| crystal | system | functional | remark | segregation energy from the seventh atomic layer to the top atomic layer, negative if favourable [eV] | segregation energy from the seventh atomic layer to the third atomic layer (a fourfold site) (negative if favourable) [eV] | energy change on moving the atom from the seventh to the fifth atomic layer, negative if favourable [eV] |
|---|---|---|---|---|---|---|
| clean GaAs(001)-β2(2×4) | neutral S atom on As's site, surface cell area 2.55 nm² | HSE06-D3(BJ)//r2SCAN+rVV10 | r2SCAN+rVV10 missed its lab check; the reference has a trapped carrier, so it depends on that one's depth | -0.58 | -0.52 | -0.27 |